Calculated properties

Calculations on monoclinic La<sub>4</sub>RhIr<sub>2</sub> in C2/m with r2SCAN yield a Re ε<sub>r</sub> at 633 nm wavelength of 4.4 and an ε<sub>2</sub> at 633 nm of 16.
With r2SCAN, we obtain for hexagonal WCo<sub>3</sub> in P-6m2 a Re ε<sub>r</sub> at 633 nm wavelength of -15 and an ε<sub>2</sub> at 633 nm of 38.
With r2SCAN, we obtain for orthorhombic Sr<sub>2</sub>In<sub>3</sub> in Fdd2 a Re ε<sub>r</sub> at 633 nm wavelength of -9.1 and an ε<sub>2</sub> at 633 nm of 19.
With r2SCAN, we obtain for orthorhombic La<sub>4</sub>Co<sub>2</sub>Cu in Cmcm a Re ε<sub>r</sub> at 633 nm wavelength of -7.2 and an ε<sub>2</sub> at 633 nm of 24.
Calculations on orthorhombic Sr<sub>3</sub>Rh<sub>4</sub>Si<sub>4</sub> in Immm with r2SCAN yield a Re ε<sub>r</sub> at 633 nm wavelength of -2.2 and an ε<sub>2</sub> at 633 nm of 14.
With r2SCAN, we obtain for cubic AgSc<sub>2</sub>S<sub>4</sub> in Fd-3m a Re ε<sub>r</sub> at 633 nm wavelength of 3.7 and an ε<sub>2</sub> at 633 nm of 1.3.
Calculations on tetragonal HoCu₄Al₈ in I4/mmm with r2SCAN yield a Re ε<sub>r</sub> at 633 nm wavelength of -3.3 and an ε<sub>2</sub> at 633 nm of 34.
Calculations on hexagonal Sc<sub>4</sub>P<sub>3</sub>Te in P6<sub>3</sub>/mmc with r2SCAN yield a Re ε<sub>r</sub> at 633 nm wavelength of 9.3 and an ε<sub>2</sub> at 633 nm of 9.2.